DFT results

La6BiAs3Te2 (space group P-1, no. 2), neutral antisite Te on the As sublattice (site 2 of 2), 36-atom cell by PBEsol => density of states within about 0.4 eV of the Fermi level 0.409 states/eV per atom
RuSn2 (space group I4/mcm, no. 140) by LDA => density of states within about 0.4 eV of the Fermi level 0.675 states/eV per atom
ZrPdAs (space group P31m, no. 157), neutral antisite Pd on the Zr sublattice, 27-atom cell by HSE06 => density of states within about 0.4 eV of the Fermi level 0.374 states/eV per atom
Hf2ZnC (space group R-3m, no. 166), neutral Zn-site vacancy, 28-atom cell by r²SCAN-L => density of states within about 0.4 eV of the Fermi level 0.415 states/eV per atom
LaHfRh2 (space group P4/mmm, no. 123), neutral Hf-site vacancy, 32-atom cell by r²SCAN+D3(BJ)-ATM => density of states within about 0.4 eV of the Fermi level 0.695 states/eV per atom
Lu3TlC (space group Pm-3m, no. 221), La atom occupying a Lu lattice site, 1 in 24 by r²SCAN => density of states within about 0.4 eV of the Fermi level 0.176 states/eV per atom
PtZn2Al (space group P63/mmc, no. 194), Sn atom occupying an Al lattice site, 1 in 8 by r²SCAN+SOC => density of states within about 0.4 eV of the Fermi level 0.206 states/eV per atom
AlSbSe4 (space group C2/m, no. 12) by HSE06+D3(BJ) => density of states within about 0.4 eV of the Fermi level 0.339 states/eV per atom